Computed values

rev-vdW-DF2 predicts that the elementary step MoI$_2$* + H* → MoI* + HI* on Mo(111) has a Mo-I distance in the transition state (breaking bond) of 3.87 Å, a I-H distance in the transition state (forming bond) of 1.79 Å, a magnitude of the transition state's imaginary frequency (rigid slab) of 272 cm-1, a net Bader charge on the adsorbate in the transition state of -0.67 e and a zero-point correction to the forward barrier of -0.06 eV.